| compound | symmetry | theory | result |
|---|---|---|---|
| Au4Cu5Rh | P4/mmm | r2SCAN meta-GGA | average atomic basin volume of rhodium from Bader analysis 15.6 Å³; average atomic basin volume of copper from Bader analysis 10.9 Å³; average atomic basin volume of gold from Bader analysis 17.9 Å³ |
| MoLa3O6 | R-3 | r2SCAN+U | average atomic basin volume of lanthanum from Bader analysis 19.5 Å³; average atomic basin volume of molybdenum from Bader analysis 13.3 Å³; average atomic basin volume of oxygen from Bader analysis 15.5 Å³ |
| Th(HSO4)2(SO4) | P-1 | r2SCAN meta-GGA | average atomic basin volume of thorium from Bader analysis 16.5 Å³; average atomic basin volume of hydrogen from Bader analysis 1.6 Å³; average atomic basin volume of sulfur from Bader analysis 3.4 Å³; average atomic basin volume of oxygen from Bader analysis 15.4 Å³ |
| ordered Sn0.5Si0.5Se2 | P-42c | r2SCAN+rVV10 | average atomic basin volume of tin from Bader analysis 20.9 Å³; average atomic basin volume of silicon from Bader analysis 8.5 Å³; average atomic basin volume of selenium from Bader analysis 34.3 Å³ |
| Au3CaSb2 | Immm | r2SCAN meta-GGA | average atomic basin volume of calcium from Bader analysis 13.7 Å³; average atomic basin volume of gold from Bader analysis 25.1 Å³; average atomic basin volume of antimony from Bader analysis 24.5 Å³ |
| magnesium germanium phosphide | P-4m2 | r2SCAN meta-GGA | average atomic basin volume of magnesium from Bader analysis 6.6 Å³; average atomic basin volume of germanium from Bader analysis 17.2 Å³; average atomic basin volume of phosphorus from Bader analysis 32.0 Å³ |
| C14H10N2O4S | P-1 | r2SCAN+rVV10 | average atomic basin volume of carbon from Bader analysis 10.8 Å³; average atomic basin volume of hydrogen from Bader analysis 6.2 Å³; average atomic basin volume of oxygen from Bader analysis 17.6 Å³; average atomic basin volume of nitrogen from Bader analysis 9.5 Å³; average atomic basin volume of sulfur from Bader analysis 5.8 Å³ |
| CaYNi4P4 | P4/mmm | r2SCAN meta-GGA | average atomic basin volume of calcium from Bader analysis 11.8 Å³; average atomic basin volume of yttrium from Bader analysis 13.8 Å³; average atomic basin volume of nickel from Bader analysis 11.7 Å³; average atomic basin volume of phosphorus from Bader analysis 16.8 Å³ |
| AuPtTi | P4/nmm | r2SCAN meta-GGA | average atomic basin volume of titanium from Bader analysis 9.3 Å³; average atomic basin volume of platinum from Bader analysis 19.4 Å³; average atomic basin volume of gold from Bader analysis 19.9 Å³ |
| HfCu2Au2 | R-3m | r2SCAN meta-GGA | average atomic basin volume of hafnium from Bader analysis 13.1 Å³; average atomic basin volume of copper from Bader analysis 12.4 Å³; average atomic basin volume of gold from Bader analysis 19.8 Å³ |
| ordered Mg0.5Zn0.5Cu | P4/mmm | r2SCAN meta-GGA | average atomic basin volume of magnesium from Bader analysis 5.8 Å³; average atomic basin volume of copper from Bader analysis 18.1 Å³; average atomic basin volume of zinc from Bader analysis 13.1 Å³ |
| copper iodate | P21/m | r2SCAN+rVV10 | average atomic basin volume of copper from Bader analysis 9.0 Å³; average atomic basin volume of iodine from Bader analysis 15.9 Å³; average atomic basin volume of oxygen from Bader analysis 14.3 Å³ |
| Li3Au4Al | I4/mmm | r2SCAN meta-GGA | average atomic basin volume of lithium from Bader analysis 3.1 Å³; average atomic basin volume of gold from Bader analysis 25.8 Å³; average atomic basin volume of aluminum from Bader analysis 6.8 Å³ |
| Na3AgC2O6 | C2/m | r2SCAN meta-GGA | average atomic basin volume of sodium from Bader analysis 8.4 Å³; average atomic basin volume of silver from Bader analysis 18.2 Å³; average atomic basin volume of carbon from Bader analysis 3.3 Å³; average atomic basin volume of oxygen from Bader analysis 15.1 Å³ |
| PtNiVNb | Pmmm | r2SCAN meta-GGA | average atomic basin volume of niobium from Bader analysis 13.4 Å³; average atomic basin volume of vanadium from Bader analysis 10.2 Å³; average atomic basin volume of nickel from Bader analysis 12.6 Å³; average atomic basin volume of platinum from Bader analysis 19.8 Å³ |
| Ba3Au2Al2 | Immm | r2SCAN meta-GGA | average atomic basin volume of barium from Bader analysis 31.8 Å³; average atomic basin volume of gold from Bader analysis 43.2 Å³; average atomic basin volume of aluminum from Bader analysis 22.8 Å³ |